First-principles data

| formula | space group | case | method | remark | result |
|---|---|---|---|---|---|
| Al2B2P3As | P3m1, no. 156 | (11-20) surface plane, slab thickness = 7.0 Å | PBEsol+D3 | - | electron affinity 4.02 eV |
| Fe4Co3 | I4/mmm | (100) surface, 5.6 Å film | DFT-PBEsol | - | E_surf 2.92 J m⁻² |
| CsCl-type CoSi | Pm-3m | W substituting for Co, 12.5% W | hybrid DFT (HSE06) | - | N(E) within ~0.4 eV of E_F 0.178 states/eV per atom; electron spin polarization in an energy window around E_F 36.16 %; M_tot per cell 5.374 Bohr magnetons; largest atomic spin magnetic moment 1.130 Bohr magnetons |
| ZrMo2O8 | C2/c, no. 15 | vanadium atom occupying a Mo lattice site, substituted fraction x = 1/8 | DFT-PBEsol | doubtful: the cell isn't fully relaxed | M_tot per cell 1 Bohr magnetons; largest atomic spin magnetic moment 0.447 Bohr magnetons |
| ZrAuIn | P6_3mc, no. 186 | (11-20) surface plane, slab thickness = 4.6 Å | hybrid DFT (HSE06) | - | computed band gap E_g 0.00 eV |
| Ti3Co2Cu3 | P-62m, no. 189 | - | hybrid DFT (HSE06) | - | computed band gap E_g 0.00 eV |
| Rh5Si3 | Pbam, no. 55 | (010) surface plane, slab thickness = 15.2 Å | DFT (LDA) | - | N(E) within ~0.2 eV of E_F 0.575 states/eV per atom |
| Y3Pt2Ni | P4/mmm, no. 123 | - | SevenNet-0 (machine-learned potential) | - | formation energy -0.93 eV per atom |
| TiV5 | Cmmm, no. 65 | (100) surface plane, slab thickness = 4.3 Å | HSEsol | - | N(E) within ~0.2 eV of E_F 0.725 states/eV per atom |
| Ba5Al6 | P-6m2, no. 187 | Sr_{Ba} (16-fold site), substituted fraction x = 1/15 | AM05 | - | N(E) within ~0.4 eV of E_F 0.688 states/eV per atom |
| Sc3Ru3Ge2Si | P-62m, no. 189 | neutral Si_{Ru}, simulation box of 27 atoms | DFT-PBEsol | - | N(E) within ~0.4 eV of E_F 0.395 states/eV per atom |
| SiGe | R3, no. 146 | Sb_{Ge} (next to 2 Ge and 2 Si), substituted fraction x = 1/16 | MACE-MPA-0 (machine-learned potential) | - | substitution energy E_sub 0.09 eV |
| Au | Fm-3m, no. 225 | Nb_{Au}, substituted fraction x = 1/27 | AM05 | - | N(E) within ~0.4 eV of E_F 0.496 states/eV per atom |
| HfTa2MoC4 | I-4m2, no. 119 | neutral V_{Mo}, simulation box of 32 atoms | DFT-PBEsol | - | N(E) within ~0.4 eV of E_F 0.314 states/eV per atom |
| MnRhSi | Pnma, no. 62 | Au_{Rh}, substituted fraction x = 1/8 | MACE-MPA-0 (machine-learned potential) | - | substitution energy E_sub 1.62 eV |
| TaNb2MoS8 | P1, no. 1 | Sb_{Nb} (site 2 of 2), substituted fraction x = 1/4 | rVV10 | - | N(E) within ~0.4 eV of E_F 0.522 states/eV per atom |